Calculated properties

## La-Lu-Pt compound LaLuPt (P4/nmm)
r2SCAN+D4 results
transport spin polarisation P_t (negative for minority spin): 0.00 %
r.m.s. velocity on the Fermi surface: 4.19 10⁵ m/s
ω_p,a: 3.56 eV
b-axis plasma energy ħω_p: 3.56 eV
c-axis plasma frequency: 5.12 eV
minimum plasma frequency over all directions: 3.56 eV

## LiSn (Fd-3m)
r2SCAN+rVV10 results
transport spin polarisation P_t (negative for minority spin): 0.00 %
r.m.s. velocity on the Fermi surface: 7.88 10⁵ m/s
minimum plasma frequency over all directions: 4.90 eV
ρ × λ: 17.3 10⁻¹⁶ Ω m²
product of bulk resistivity and mean free path along the most favourable axis: 17.3 10⁻¹⁶ Ω m²
ρ_0λ along the worst transport axis: 17.3 10⁻¹⁶ Ω m²